DFT results

low-density amorphous InGaZnO$_4$ (5.53 g/cm³), O atom (bonded to 2 In and 1 Zn at 1.97 to 2.09 Å), melt-quench model no. 7, without defects | LAK on r2SCAN geometries (remark: such values missed their lab check; a learned potential made the glass) | quadrupole coupling C_Q of ¹⁷O 4.54 MHz
β-Si3N4 (P63/m), Al on Si's site next to C on N's site, charge +1, spin 1/2, on the N site with 3 Si at a mean 1.73 Å, about C1 symmetry | HSE | net spin on all the Al atoms 0.07 electrons | net spin on all the C atoms 0.60 electrons | net spin on all the N atoms 0.28 electrons | net spin on all the Si atoms 0.05 electrons
alpha-quartz SiO2 (P3221), C on Si's site next to F on O's site, in its lowest form at each charge | HSE (remark: the supercell may bias an open shell's anisotropy; depends on the cell's size; its two charges lie on unlike sites or axes; not checked against measurements) | transition level above the valence band top at a hydrostatic volume change of -1.5% (0/-1) 6.577 eV | transition level above the valence band top at a hydrostatic volume change of +1.5% (0/-1) 6.779 eV | transition level above the valence band top at -2% biaxial strain in the (001) plane (0/-1) 6.422 eV | transition level above the valence band top at -1% strain under uniaxial stress along [100] in the most favourable orientation (0/-1) 6.574 eV | transition level above the valence band top at +1% strain under uniaxial stress along [100] in the most favourable orientation (0/-1) 6.690 eV
F-terminated amorphous Al$_2$O$_3$ (7.2 F nm⁻²), RuO4 adsorbed, cell footprint 1.11 nm², gas pressure set to 10 Pa | transition-state theory on optB88-vdW//r2SCAN+rVV10 (remark: not checked against measurements; one patch of a glass that a learned potential made; the slab has a lower form) | log10 of the equilibrium fractional coverage by the intact molecule, ignoring reactions (250 °C) -4.2
Cl-for-O substitution in amorphous In-Ga oxide with 1 In to every 2 Ga, replacing O that was bonded to Ga at 1.88, 1.94, 2.03 and 2.07 Å, Fermi energy at the conduction band edge, with respect to ½Cl$_2$ and ½O$_2$ | DD-PBE0 (remark: a learned potential made the glass; not checked against measurements; one site in one model; includes a lasting rearrangement of the glass) | formation energy (charge +1) 3.83 eV | formation energy (charge -1) 4.04 eV
beta-gallium oxide (C2/m), vacancy-hydrogen pair (V$_{O}$–H$_{i}$), charge +1, on the O site with 3 Ga at 1.84 to 1.94 Å, atom: Ga with 5 O at 1.90 to 2.02 Å, 2.1 Å from the defect | HSE06 ΔSCF on r2SCAN geometries (remark: such values missed their lab check, which had only other elements; the H fills the vacancy) | core-level Ga 2p binding-energy shift (relative to the same site in the perfect crystal) 0.81 eV | core-level Ga 2p binding-energy shift (relative to the mean over Ga's sites in the perfect crystal) 0.77 eV
zinc-blende Si$_{0.5}$Ge$_{0.5}$ (F-43m), mercury substitutional on silicon, chemically ordered alloy, most stable configuration at every charge state | HSE (remark: the spin is unsure; it may have changed its form; not checked against measurements) | transition level above the valence band top at +1% strain under uniaxial stress along [110] in the most favourable orientation (0/-1) 0.334 eV
substitutional Br at a lattice site 0.7 Å below the stepped Mo(321) surface, Br displaced from the lattice site after relaxation | BEEF-vdW on rescaled rev-vdW-DF2 geometries (remark: the same calculation in rev-vdW-DF2 missed its lab check on pure metals) | substitution energy (Br taken from gaseous HBr minus ½ H2, Mo returned to solid Mo) -0.94 eV | segregation energy (from the like site 4.0 Å deep, negative if this site is favored) -4.83 eV